We ran r²SCAN on trigonal MgCu2In2 (#164) and found that its occupation n_3d per Cu atom is 9.8, its copper 3d band centre (filled states only, Fermi level at zero) is -3.73 eV, its occupation n_5s per In atom is 1.2, its indium 5s band centre (filled states only, Fermi level at zero) is -6.36 eV, its occupation n_5p per In atom is 2.7 and its indium 5p band centre (filled states only, Fermi level at zero) is -3.45 eV.
We ran r2SCAN+U+rVV10 on triclinic Ag2Cu2Cl7 (#2) and found that its occupation n_4d per Ag atom is 9.7, its band center ε_4d − E_VBM of occupied Ag states is -2.67 eV, its occupation n_3d per Cu atom is 9.4, its band center ε_3d − E_VBM of occupied Cu states is -3.68 eV, its occupation n_3p per Cl atom is 5.5 and its band center ε_3p − E_VBM of occupied Cl states is -2.73 eV.
We ran r²SCAN on ZrZnGa (P63/mmc) and found that its occupation n_4d per Zr atom is 3.3, its zirconium 4d band centre (filled states only, Fermi level at zero) is -2.10 eV, its occupation n_3d per Zn atom is 9.9, its zinc 3d band centre (filled states only, Fermi level at zero) is -7.70 eV, its occupation n_4s per Ga atom is 1.2 and its gallium 4s band centre (filled states only, Fermi level at zero) is -7.24 eV.
When LaZn3Ga2 (C2/m) is calculated with r²SCAN, the occupation n_4s per Ga atom is 1.3, the gallium 4s band centre (filled states only, Fermi level at zero) is -6.79 eV, the occupation n_4p per Ga atom is 3.0 and the gallium 4p band centre (filled states only, Fermi level at zero) is -2.82 eV.
We ran r²SCAN on orthorhombic Au3SiBi (#31) and found that its occupation n_6p per Bi atom is 3.0 and its bismuth 6p band centre (filled states only, Fermi level at zero) is -3.42 eV.
We ran r²SCAN on sodium rhodizonate (NaC3O3) and found that its occupation n_2p per C atom is 2.0, its band center ε_2p − E_VBM of occupied C states is -6.40 eV, its occupation n_2p per O atom is 4.6 and its band center ε_2p − E_VBM of occupied O states is -4.16 eV.
When monoclinic FeNi2Ir3 (#12) is calculated with r²SCAN, the occupation n_3d per Fe atom is 6.5, the iron 3d band centre (filled states only, Fermi level at zero) is -3.57 eV, the occupation n_3d per Ni atom is 8.7, the nickel 3d band centre (filled states only, Fermi level at zero) is -2.14 eV, the occupation n_5d per Ir atom is 8.0 and the iridium 5d band centre (filled states only, Fermi level at zero) is -3.70 eV.
When hexagonal V4AuSiC2 (#187) is calculated with r²SCAN, the occupation n_2p per C atom is 3.3 and the carbon 2p band centre (filled states only, Fermi level at zero) is -4.75 eV.